Simulation summary

formula & symmetry & system & theory & result \\
\hline
MgCd4Se2Te3 & R3m & at 2 GPa & r2SCAN meta-GGA & lowest optical-branch frequency at the BZ center (negative for an imaginary mode) 20.12 cm^-1 \\
cubic BAs & F-43m & +2% biaxial strain in the (110) plane, other dimensions held & HSE06 hybrid DFT & lowest optical-branch frequency at the BZ center (negative for an imaginary mode) 683.1 cm^-1 \\
Zr$_2$TiAu & P4/mmm & +1.6% biaxial strain in the (100) plane, other dimensions held & HSE06 hybrid DFT & lowest optical-branch frequency at the BZ center (negative for an imaginary mode) 83.56 cm^-1 \\
NaPbSeI & R3m & - & PET-MAD-S 1.6 (machine-learned potential) & lowest optical-branch frequency at the BZ center (negative for an imaginary mode) 50.98 cm^-1; average κ$_L$ at 300 K 0.880 W/mK; κ$_L$ perpendicular to c at 300 K 1.002 W/mK; lattice contribution to the c-axis thermal conductivity at 300 K 0.637 W/mK; direction-averaged lattice contribution to the thermal conductivity at 300 K with every element isotopically pure 0.882 W/mK \\
LiRh$_2$In & Fm$\bar{3}$m & - & PBEsol+D3(BJ)-ATM & lowest optical-branch frequency at the BZ center (negative for an imaginary mode) 146.2 cm^-1 \\
CsAgMgTe2 & I-4m2 & - & GGA-PBEsol & lowest optical-branch frequency at the BZ center (negative for an imaginary mode) 44.83 cm^-1; average high-frequency dielectric constant 6.354; n$_{avg}$ (long-wavelength limit, mean over directions) 2.521; n$_e$ − n$_o$ -0.154 \\
LiIrTe$_2$ & P$\bar{3}$m1 & +6.75% shear strain between [11-20] and [1-100] & DFT-LDA & lowest optical-branch frequency at the BZ center (negative for an imaginary mode) 142.4 cm^-1 \\
CsI$_2$ & C2/m & +2% biaxial strain in the (100) plane & r2SCAN meta-GGA & lowest optical-branch frequency at the BZ center (negative for an imaginary mode) 12.29 cm^-1; average high-frequency dielectric constant 3.902; n$_{avg}$ (long-wavelength limit, mean over directions) 1.975 \\
YMnPb & P6$_3$/mmc & on the lattice of ScMnPb & GGA-PBEsol & lowest optical-branch frequency at the BZ center (negative for an imaginary mode) 82.70 cm^-1 \\
AlB2-type CrB$_2$ & P6/mmm & - & r2SCAN meta-GGA & lowest optical-branch frequency at the BZ center (negative for an imaginary mode) 420.6 cm^-1 \\
Sc$_3$CuGa$_5$ & P$\bar{6}$2m & - & GGA-PBEsol & lowest optical-branch frequency at the BZ center (negative for an imaginary mode) 103.4 cm^-1; phonon-limited in-plane resistivity ρ$_{ab}$ at 300 K 39.44 micro-ohm cm; c-axis electron-phonon resistivity at 300 K 47.57 micro-ohm cm; λ$_e$-ph 0.456; mean free path l$_e$ of conduction electrons at 300 K 4.677 nm \\
BaY$_2$O$_4$ & Cmcm & - & GGA-PBEsol & lowest optical-branch frequency at the BZ center (negative for an imaginary mode) 57.50 cm^-1; average high-frequency dielectric constant 4.373; n$_{avg}$ (long-wavelength limit, mean over directions) 2.091 \\
Zr2Pt2GaAl & P-6m2 & - & MACE-MPA-0 (machine-learned potential) & lowest optical-branch frequency at the BZ center (negative for an imaginary mode) -46.43 cm^-1 \\
ordered K$_2$NaAs$_{0.5}$Sb$_{0.5}$ & P$\bar{6}$m2 & - & GGA-PBEsol & lowest optical-branch frequency at the BZ center (negative for an imaginary mode) 47.15 cm^-1 \\
K$_2$HgTe & Fm$\bar{3}$m & - & PET-OMat-S (machine-learned potential) & lowest optical-branch frequency at the BZ center (negative for an imaginary mode) 36.14 cm^-1 \\
NbPt$_2$ & Immm & +0.8% biaxial strain in the (001) plane & PET-MAD-S 1.6 (machine-learned potential) & lowest optical-branch frequency at the BZ center (negative for an imaginary mode) 96.38 cm^-1 \\
Mg$_3$Pt$_2$Au & P4/mmm & +1.5% biaxial strain in the (110) plane, other dimensions held & HSE06 hybrid DFT & lowest optical-branch frequency at the BZ center (negative for an imaginary mode) 52.89 cm^-1 \\
ordered Hg$_{0.5}$Mg$_{0.5}$Se & Pmc2$_1$ & - & DFT-LDA & lowest optical-branch frequency at the BZ center (negative for an imaginary mode) 20.17 cm^-1 \\
CaPdF6 & Fm-3m & - & r²SCAN+D3(BJ) & lowest optical-branch frequency at the BZ center (negative for an imaginary mode) -56.75 cm^-1; average high-frequency dielectric constant 2.256; n$_{avg}$ (long-wavelength limit, mean over directions) 1.502; n$_e$ − n$_o$ 0.000 \\
ordered Zn$_{0.8}$Hg$_{0.2}$O & I4/m & - & r2SCAN meta-GGA & lowest optical-branch frequency at the BZ center (negative for an imaginary mode) -65.86 cm^-1 \\
K$_2$GeH$_6$ & Fm$\bar{3}$m & - & HSE06 hybrid DFT & lowest optical-branch frequency at the BZ center (negative for an imaginary mode) 116.2 cm^-1 \\
Au$_2$CaSiS$_4$ & Pmn2$_1$ & - & GGA-PBEsol & lowest optical-branch frequency at the BZ center (negative for an imaginary mode) 15.67 cm^-1; average high-frequency dielectric constant 7.465; n$_{avg}$ (long-wavelength limit, mean over directions) 2.732 \\
Hg$_2$SbI$_2$ & P$\bar{1}$ & - & PET-OMat-S+D3(BJ) (machine-learned potential) & lowest optical-branch frequency at the BZ center (negative for an imaginary mode) 23.55 cm^-1 \\
TiRhCu & C2/c & +4.5% biaxial strain in the (010) plane & GGA-PBEsol & lowest optical-branch frequency at the BZ center (negative for an imaginary mode) 31.09 cm^-1 \\